DFT results

| Formula | Symmetry | Method | Remark | Mixing enthalpy with respect to I-4m2 CdHg4Se4Te and I-4m2 CdHg4S4Te [meV/atom] |
|---|---|---|---|---|
| CdHg4Se3STe | #20 | hybrid DFT (HSE06) | doubtful: it includes the strain energy of another functional's geometry | 6.104 |
| Cd2Hg8Se3S5Te2 | C2 | MS1 | doubtful: it includes the strain energy of another functional's geometry | 12.42 |